Calculated properties

Calculations on FrCs3I4 in Cmmm (in the unit cell of FrCs3Br4) with HSE06 yield a calculated Eg (direct) of 5.163 eV.